Simulation summary

Hf3ZrAl2 (space group Fmm2) by r²SCAN => cell volume per atom 20.4 Å3/atom